First-principles data

Crystal & Symmetry & Method & N(EF) with SOC [per eV per atom] \\
\hline
orthorhombic intermetallic Sr2Au5Al3 & Ibam & r²SCAN & 0.39 \\